{"formula": "C₁₈H₁₀O₄", "sg": "P1̄", "xc": "r2SCAN+rVV10", "calculated band gap [eV]": 1.46}
{"formula": "PtPdIrRh", "sg": "R3m", "xc": "DFT-r2SCAN", "L* value": 89, "a*": 0.00, "colour coordinate b*": 3, "C* (CIELAB color)": 3}
{"formula": "C₁₁H₁₂NO₅P", "sg": "P2₁", "xc": "r2SCAN+rVV10", "principal EFG component Vzz at the P site [×10²¹ V/m²]": -16.8, "P quadrupolar asymmetry parameter ηQ": 0.03, "principal EFG component Vzz at the N site [×10²¹ V/m²]": -10.1, "N quadrupolar asymmetry parameter ηQ": 0.39, "unsigned quadrupole coupling constant (QCC) of N [MHz]": 5.00, "highest nuclear quadrupole resonance frequency of nitrogen [MHz]": 4.24}
{"formula": "ScFr₂F₅", "sg": "P4/mmm", "xc": "r2SCAN + spin-orbit coupling", "valence-band spin splitting Δv [meV]": 0.00, "valence-band spin-splitting coefficient α [eV Å]": 0.00, "conduction-electron spin splitting [meV]": 0.00, "SOC-induced spin-splitting parameter α (conduction band) [eV Å]": 0.00}